Compound & System & Functional & Remark & log10 of the site-normalized net reaction rate in s⁻¹ at 250 °C, with competing channels neglected & log10 of the site-normalized net reaction rate in s⁻¹ at 400 °C, with competing channels neglected & log10 of the site-normalized net reaction rate in s⁻¹ at 550 °C, with competing channels neglected \\
\hline
amorphous SiO2 with 4.1 OH per nm² & reaction WF6 → WF5* + F* at a full inhibitor layer of (dimethylamino)trimethylsilane (bound by SiMe3(NMe2) + H* → SiC3H9* + C2H7N; 2.8 per nm²), less one molecule per cell,, 1.45 nm² cell, gas at 10 Pa & transition-state theory on HSE06-D3(BJ)//r²SCAN+rVV10 & not checked against measurements; an unconfirmed saddle; one patch of a glass that a learned potential made; the product can fall back, so it assumes a further step that takes 1 s; the slab has a lower form; with estimated vibrations & -8.0 & -9.4 & -10.3 \\